First-principles data

- cubic rubidium hydride (100) covered by cubic lead sulfide (100): r²SCAN+rVV10 work of separation W_sep 0.495 J/m², shortest nearest-neighbour distance across the interface 2.86 angstrom, interfacial dipole 2.18 eV
- tetragonal NbW9 (space group P4/mmm): r2SCAN magnetization M 0.00 μB/atom